Computed values

PBEsol gives a neutral missing silicon atom (VSi) (site 2 of 2) in trigonal ZrSiC2 [P3m1] (32 atoms per supercell, pure elements as reference) a ΔE_f of 5.92 eV.

PBE gives a neutral As interstitial in InAlPAs [R3m] (32-atom cell, from the pure elements) a ΔE_f of 2.81 eV.

PBE gives a neutral missing oxygen atom (VO) in cubic PbSiO3 [Pm-3m] (40 atoms per supercell, pure elements as reference) (remark: doubtful: it includes the strain energy of another functional's geometry) a ΔE_f of 4.90 eV.

r2SCAN predicts that a neutral missing indium atom (VIn) (4-fold site) in monoclinic BaSrIn2O5 (barium strontium indium oxide) [Cc] (36 atoms per supercell, pure elements as reference) (remark: doubtful: it includes the strain energy of another functional's geometry) has a ΔE_f of 7.53 eV.

PET-OMat-S (machine-learned potential) predicts that a neutral Cu interstitial in PbSn2SSe2 [P-3m1] (24-atom cell, from the pure elements) has a ΔE_f of 1.02 eV.

AM05 predicts that a neutral Cu interstitial in Y2O2Se [P-3m1] (30-atom cell, from the pure elements) (remark: doubtful: it includes the strain energy of another functional's geometry) has a ΔE_f of 2.58 eV.

MACE-MPA-0 (machine-learned potential) gives a neutral missing germanium atom (VGe) in hexagonal SnGe (tin germanide) [P6_3mc] (in the germanium-rich limit, using a cell of 36 atoms) a ΔE_f of 1.00 eV.

SCAN predicts that a neutral Ge vacancy in CaAl2CGe [P3m1] (30-atom cell, from the pure elements) (remark: doubtful: it includes the strain energy of another functional's geometry) has a ΔE_f of 1.57 eV.

PET-OMat-S (machine-learned potential) gives a neutral missing nitrogen atom (VN) (next to 3 Al and 3 In) in trigonal ScInAlN3 (scandium indium aluminum nitride) [P3m1] (24 atoms per supercell, pure elements as reference) a ΔE_f of 2.20 eV.

PET-OMAD-S (machine-learned potential) predicts that neutral arsenic on the gallium site (AsGa) (next to 4 Sb) in orthorhombic Ga2AlAsSb2 [Imm2] (30 atoms per supercell, pure elements as reference) has a ΔE_f of 1.24 eV.

PBEsol gives a neutral missing boron atom (VB) (site 2 of 4) in rhombohedral TaMnB4 (tantalum manganese boride) [R3m] (referenced to the elemental phases, 24 atoms per supercell, biaxial ε_∥ = +1% in (0001)) a ΔE_f of 2.39 eV.

rVV10 predicts that a neutral missing tellurium atom (VTe) (site 2 of 4) in hexagonal WMo3Te8 (tungsten molybdenum telluride) [P-6m2] (36 atoms per supercell, pure elements as reference) has a ΔE_f of 2.09 eV.

MACE-MPA-0 (machine-learned potential) predicts that neutral silicon on the indium site (SiIn) in monoclinic In2GeSiO7 [Cm] (33 atoms per supercell, pure elements as reference) has a ΔE_f of -1.35 eV.

r²SCAN+D3(BJ) gives neutral selenium on the tin site (SeSn) in trigonal SnGeSSe3 [P3m1] (24 atoms per supercell, pure elements as reference) (remark: doubtful: it includes the strain energy of another functional's geometry) a ΔE_f of 1.83 eV.

PBE gives a neutral Ga vacancy (site 2 of 2) in InAlGa2O6 [Cm] (30-atom cell, from the pure elements) (remark: doubtful: it includes the strain energy of another functional's geometry) a ΔE_f of 8.55 eV.

MACE-MPA-0 (machine-learned potential) predicts that a neutral Sn-on-Se antisite in rock-salt SnSe [Fm-3m] (32-atom cell, Se-rich) has a ΔE_f of 2.34 eV.

r2SCAN predicts that a neutral missing titanium atom (VTi) in tetragonal TiN (titanium nitride) [I4/mmm] (32-atom supercell at +3% equibiaxial strain parallel to (001), Ti-rich growth conditions) (remark: doubtful: it includes the strain energy of another functional's geometry) has a ΔE_f of 3.56 eV.

PBE gives a neutral molybdenum self-interstitial (Mo_i) in trigonal WMoS4 (tungsten molybdenum sulfide) [P-3m1] (48 atoms per supercell, pure elements as reference) (remark: doubtful: it includes the strain energy of another functional's geometry) a ΔE_f of 2.88 eV.

PET-OMat-S (machine-learned potential) gives a neutral missing silicon atom (VSi) (site 1 of 6) in trigonal SnSi3Ge4 [P3m1] (48 atoms per supercell, pure elements as reference) a ΔE_f of 2.48 eV.

PBE predicts that a neutral missing oxygen atom (VO) (site 1 of 5) in monoclinic SiO2 [C2] (in the oxygen-rich limit, using a cell of 24 atoms) (remark: doubtful: it includes the strain energy of another functional's geometry) has a ΔE_f of 5.21 eV.

r2SCAN predicts that a neutral H interstitial in Ba2LaCu2TaO8 [P4/mmm] (28-atom cell, from the pure elements) (remark: doubtful: it includes the strain energy of another functional's geometry) has a ΔE_f of 3.46 eV.

PET-OMAD-S+D3(BJ) (machine-learned potential) predicts that a neutral Sb vacancy (site 3 of 4) in Sb4Se3Te3 [P1] (30-atom cell, from the pure elements) has a ΔE_f of 1.24 eV.

PET-OMat-S (machine-learned potential) gives a neutral N interstitial in Ba3Sr [P63/mmc] (24-atom cell, Sr-rich) a ΔE_f of -0.98 eV.

PBE gives a neutral missing oxygen atom (VO) (next to 3 Hf and 1 Zr) in monoclinic Hf2ZrTiO8 (hafnium zirconium titanium oxide) [Pm] (24 atoms per supercell, pure elements as reference) (remark: doubtful: it includes the strain energy of another functional's geometry) a ΔE_f of 6.09 eV.